The (001) surface of YTaO4 [P21/c] (ending in O over O and YTa, from the bulk band edges) was studied in DFT-r2SCAN, where its E_vac − E_CBM equals 3.35 eV.
Within DFT-r2SCAN, a neutral Pt vacancy in CaLaPt [F-43m] (Pt-rich) is found to have a formation enthalpy of 3.04 eV.
Ge on Y's site next to Si on Y's site in cubic Y2O3 [Ia-3] was studied in DFT-r2SCAN, where its E_b ((Ge_Y–Si_Y)³⁺ formed from Ge_Y⁺ + Si_Y²⁺, > 0 is attractive) equals 0.42 eV, its E_b ((Ge_Y–Si_Y)²⁺ formed from Ge_Y⁺ + Si_Y⁺, > 0 is attractive) equals 0.54 eV, its E_b ((Ge_Y–Si_Y)⁰ formed from Ge_Y⁻ + Si_Y⁺, > 0 is attractive) equals 1.25 eV and its E_b ((Ge_Y–Si_Y)²⁻ formed from Ge_Y⁻ + Si_Y⁻, > 0 is attractive) equals 0.75 eV.
A (100)-oriented surface of Ba₂NdRuO₆ [C2/m] (O-terminated, with 2 Ba beneath, from the bulk band edges) was studied in DFT-HSE06 (remark: 4f levels left out), where its ionisation energy equals 4.41 eV.
MoOF [C2/m] was studied in r²SCAN+U+rVV10, where its exfoliation energy per unit area equals 26.5 meV/Å², its exfoliation energy equals 86 meV atom⁻¹, its exfoliation energy relative to a lower-energy bulk stacking equals 31.5 meV/Å² and its monolayer ionization energy equals 5.56 eV.
Within DFT-r2SCAN, a (010)-oriented surface of olivine LiMgAsO₄ (terminated by a half layer of Li, with O beneath, from the bulk band edges) is found to have an E_vac − E_CBM of 2.80 eV.
A random alloy of Zr0.9Hf0.1O2 [P21/c] was studied in DFT-HSE06, where its calculated band gap with SOC equals 5.23 eV, its calculated smallest direct gap equals 5.28 eV and its calculated band gap bowing parameter equals 0.31 eV.
A substitutional O impurity at the N site paired with a substitutional Mg impurity at the Si site in β-Si₃N₄ [P6₃/m] was studied in PBE0, where its (+/0) CTL above the VBM equals 0.40 eV and its (0/-) CTL above the VBM equals 0.93 eV.